Computed values

hybrid DFT (HSE06) gives Ta3NbW2C3 (P3m1) (P3m1 atomic arrangement with 25% mixed pairs) (remark: doubtful: it includes the strain energy of another functional's geometry) a relative energy vs. the P3m1 ordering with 0% heteroatomic pairs of -15.91 meV per atom.

PET-OMAD-S (machine-learned potential) predicts that Nb2SSeTe2 (P3m1) (P3m1 order with 20% unlike pairs) (remark: doubtful: it includes the strain energy of another functional's geometry) has a relative energy vs. the P3m1 ordering with 0% heteroatomic pairs of 0.491 meV per atom.

DFT (r2SCAN) gives Rb2SnPbAsBi (Pm) a relative energy vs. the P3m1 ordering with 0% heteroatomic pairs of 0.612 meV per atom.

r²SCAN+rVV10 gives WMo2S2Se2Te2 (P3m1) (P3m1 atomic arrangement with 8% mixed pairs) (remark: doubtful: a label or description may not fit the structure that was computed) a relative energy vs. the P3m1 ordering with 0% heteroatomic pairs of -1.037 meV per atom.

mBEEF predicts that WMo3S4Se2Te2 (P3m1) (P3m1 atomic arrangement with 8% mixed pairs) (remark: doubtful: it includes the strain energy of another functional's geometry) has a relative energy vs. the P3m1 ordering with 0% heteroatomic pairs of 0.517 meV per atom.

DFT-LDA gives W3TaS2Se4Te2 (P3m1) (P3m1 atomic arrangement with 4% mixed pairs) (remark: doubtful: it includes the strain energy of another functional's geometry) a relative energy vs. the P3m1 ordering with 0% heteroatomic pairs of -3.337 meV per atom.

HSE06+D3(BJ) gives W3S2Se2Te2 (P3m1) (P3m1 order with 8% unlike pairs) (remark: doubtful: it includes the strain energy of another functional's geometry) a relative energy vs. the P3m1 ordering with 0% heteroatomic pairs of -11.50 meV per atom.